First-principles data

Si0.5Ge0.5(100)-(2×1) slab with one Cl adsorbed on each atom of the surface dimers, reaction SiH2Cl2 → SiH2Cl* + Cl* (opening one of the surface's Si-Ge bonds), supercell area of 1.22 nm² / r2SCAN+rVV10 (remark: one random arrangement of the alloy) / Si–Ge separation at the saddle point for the bond that forms: 2.60 Å / Cl–Si separation at the saddle point for the bond that forms: 2.20 Å / dTS(Si–Cl) of the bond cleaved in the reaction: 2.35 Å / dTS(Ge–Si) of the bond cleaved in the reaction: 3.50 Å / lower bound for the imaginary normal-mode frequency of the first-order saddle point: 89 cm⁻¹